hydroxylated α-Al2O3(0001) surface (15.3 bridging OH nm⁻²), reaction O-AlMe(OiPr)* + H2O → O-Al(OH)(OiPr)* + CH4 (co-reactant's ligand exchange; following O-H* + AlMe2(OiPr) → O-AlMe(OiPr)* + CH4; the grafted Al is bonded to one O and one OH of the surface), 1.37 nm² surface cell; r²SCAN+rVV10; new Al-O bond length in the product: 1.74 Å
unterminated amorphous InGaZnO4, reaction AlMe3 → AlMe2* + Me* (dissociative adsorption), 1.16 nm² supercell; r²SCAN+rVV10 (remark: one patch of a glass that a learned potential made); newly formed Al–O bond distance in the final state: 1.88 Å; newly formed C–Zn bond distance in the final state: 1.97 Å
α-cristobalite SiO2(101) with 4.9 single silanols per nm², reaction O-H* + AlCl3 → O-AlCl2* + HCl (first ligand exchange), 1.63 nm² cell; r²SCAN+rVV10; new Al-O bond length in the product: 1.71 Å
monoclinic HfO2(-111) with hydroxyl coverages of 2.3 OH/nm² (terminal) and 2.3 OH/nm² (bridging), reaction O-H* + AlEt3 → O-AlEt2* + C2H6 (first ligand exchange), 1.31 nm² surface cell; r²SCAN+rVV10 (remark: other bonds change too); new Al-O bond length in the product: 1.79 Å